Relaxed structures from a DFT study of the gas-phase oxidative addition Ir(EtCp)(CO) + CH4 → IrH(EtCp)(CH3)(CO)

They can include metastable forms and fragments. Learned potentials proposed many of the starting structures.

A free molecule (9 C, 13 H, 1 Ir and 1 O atoms, singlet), relaxed in ωB97X-D3(BJ):
24
pbc="F F F"
Ir 0.707 -0.411 -1.13
C 0.529 1.67 -1.352
H 0.747 2.181 -0.4
H -0.506 1.908 -1.645
H 1.189 2.098 -2.12
C -0.354 1.27 2.337
H -0.745 2.181 2.814
H -0.176 0.529 3.133
H 0.616 1.514 1.877
C -1.335 0.744 1.293
H -2.291 0.477 1.777
H -1.572 1.534 0.565
C -0.845 -0.465 0.543
C 0.211 -1.337 0.917
H 0.835 -1.24 1.804
C 0.308 -2.386 -0.068
H 1.013 -3.216 -0.049
C -0.697 -2.166 -1.045
H -0.892 -2.79 -1.916
C -1.395 -0.958 -0.696
H -2.247 -0.532 -1.225
C 2.535 -0.215 -1.298
O 3.67 -0.081 -1.411
H 0.693 -0.308 -2.706
